the first intermediate in the aqueous cleavage of the W-O bond of WO2(OH)-OWO2OH (a cluster model of WO3) by F⁻, 4 further explicit waters, etchant at 1 mol/L, a path on which the metal first binds the new group; at this point: with the bond whole and a new group other than water on the metal | B3LYP-D4/C-PCM | length of the W–O bond to the leaving group 1.928 angstrom | new-bond length d(W–F) 2.103 angstrom | bond angle between the newly attached and departing groups 83 degrees